crystal & space group & system & method & remark & workfunction [eV] & lab value \\
\hline
(11$\bar{2}$0)-oriented AuNiSb$_2$ surface & P$\bar{3}$m1 & 6.3 Å thin film & PBE & - & 4.65 & - \\
1T-Se$_2$Ti & P$\bar{3}$m1 & 2D sheet, 4 ML & LDA & - & 5.63 & - \\
VMnAlB2 & Amm2 & (010) surface, 4.4 Å film & PBEsol & doubtful & 4.42 & - \\
ClOTi & Pmmn & 2D sheet, 1 ML & LDA & - & 5.46 & - \\
NbC & P63/mmc & (0001) surface, 6.7 Å film & PBE & - & 3.52 & NbC (Fm-3m): work function = 3.8 eV \\
(11$\bar{2}$0)-oriented CHf$_2$N$_2$Ti surface & P3m1 & 7.9 Å thin film & PBEsol & - & 3.21 & - \\
HfSnSe2Te2 & Pm & sheet, 1 layer & r²SCAN+D3(BJ) & doubtful & 5.53 & - \\
(110)-oriented half-Heusler BiCoZr surface & - & 6.6 Å thin film & PBE & - & 3.95 & - \\
(100)-oriented CoGe$_2$Pd surface & Pmn2$_1$ & 8.5 Å thin film & PBEsol & - & 4.58 & - \\
(001)-oriented epsilon-FeSi-type NiSi surface & - & 4.5 Å thin film & r2SCAN & - & 4.81 & NiSi (Pnma): work function = 4.82 eV \\
(10$\bar{1}$0)-oriented MoN$_2$Ta surface & P$\bar{3}$m1 & 7.5 Å thin film & PBEsol & - & 4.46 & - \\
(001)-oriented Fe$_3$Ni$_2$ surface & Immm & 6.7 Å thin film & PBE & - & 4.45 & - \\
(001)-oriented BaCuO$_2$ surface & Cmcm & 6.0 Å thin film & r2SCAN & - & 2.97 & - \\
(10$\bar{1}$0)-oriented C$_3$Ta$_2$Ti surface & P$\bar{3}$m1 & 10.8 Å thin film & r2SCAN & - & 4.34 & - \\
ThPd2Si2 & I4/mmm & (100) surface, 10.4 Å film & PBEsol & - & 4.19 & - \\
NbS$_2$ & P6$_3$/mmc & 2D sheet, 3 ML & LDA & - & 6.36 & - \\
(11$\bar{2}$0)-oriented CNNbTa surface & R3m & 4.7 Å thin film & PBE & - & 4.21 & - \\
(010)-oriented AuCuSn$_8$ surface & C222 & 5.8 Å thin film & PBEsol & - & 3.81 & - \\
(100)-oriented Ag$_3$Al surface & Pmmn & 4.6 Å thin film & LDA & doubtful & 4.58 & - \\
(010)-oriented GeSi$_5$W$_3$ surface & Fmm2 & 6.8 Å thin film & PBEsol & - & 4.42 & - \\
ScAg2 & - & (100) film, about 7 Å thick & HSE06 & doubtful: this k-mesh is coarse for a metal & 3.74 & - \\
S$_8$SiSn$_3$ & - & antimony incorporated on the tin sublattice (SbSn) (site 2 of 2) in a sheet, on 1 of 6 sublattice sites & optB86b-vdW & - & 5.82 & - \\
HfPtSi2 & Pmc21 & (010) surface, 13.6 Å film & PBE & - & 3.45 & - \\
CuO$_2$Sn & P4mm & 2D sheet, 1 ML & PBE+D3(BJ) & doubtful: the k-mesh, or the interpolation on it, may be too coarse & 5.16 & - \\